tetragonal BiGaTeCl4 in I-4, XPS Bi 4f signal, reference: bismuth, in space group 166; r2SCAN; binding energy relative to the valence band maximum 157.24 eV; core-level shift (CLS) 0.24 eV; initial-state contribution to the binding energy shift -0.47 eV; screening correction to the initial-state core-level shift 0.71 eV
orthorhombic Bi2Ga4O9 in Pbam, XPS Ga 2p signal, reference: gallium, in space group 64; r2SCAN; binding energy relative to the valence band maximum 1115.08 eV; core-level shift (CLS) -1.32 eV; initial-state contribution to the binding energy shift -3.41 eV; screening correction to the initial-state core-level shift 2.09 eV